ScNiAl (Cmcm) was studied in r2SCAN, where its shear modulus G equals 69 GPa and its E equals 174 GPa.